formula & space group & theory & result \\
\hline
K$_{2}$Cd$_{3}$Ge$_{2}$S$_{8}$ & No. 5 & r2SCAN+rVV10 & ΔE$_{hull}$ 21 meV per atom; cohesive energy 3.41 eV per atom; density 3.65 g/cm^3 \\
Ba$_{3}$AgAu & No. 62 & r²SCAN & cell volume per atom 40.7 Å³/atom \\
SrPdAuZn & No. 160 & r²SCAN & Pd 4d electron count per atom (filled states) 9.7; Pd 4d-band center vs. E$_{F}$ (occupied states) -2.74 eV; Au 5d electron count per atom (filled states) 9.8; Au 5d-band center vs. E$_{F}$ (occupied states) -4.78 eV; Zn 3d electron count per atom (filled states) 10; Zn 3d-band center vs. E$_{F}$ (occupied states) -7.40 eV \\
Y$_{2}$Ag$_{3}$Ga & No. 25 & r²SCAN & elastic constant C$_{11}$ 86.1 GPa; elastic constant C$_{12}$ 49.1 GPa; elastic constant C$_{13}$ 48.2 GPa; elastic constant C$_{22}$ 149 GPa; elastic constant C$_{23}$ 79.9 GPa; elastic constant C$_{33}$ 144 GPa \\